Cd3 Hg1 S4 in Pm / PBE / density 5.249 g cm⁻³ / average nearest-neighbor distance ⟨dNN⟩ 2.572 Å / lattice constant a 6.860 Å / cell parameter along the b axis 4.214 Å / c-axis length 7.289 Å / lattice parameter β (conventional cell) 90.00 deg
B1 In1 P2 in R3m / LDA (remark: without LO-TO splitting) / highest phonon wavenumber at q = 0 (without LO–TO splitting) 731 1/cm
Ge1 Si1 in C2/m / r2SCAN / min. NN distance for Si 2.367 Å
As1 Hf1 I1 in P3m1, +1% biaxial strain in the (0001) plane / HSE06 / calculated minimum vertical band gap 2.622 eV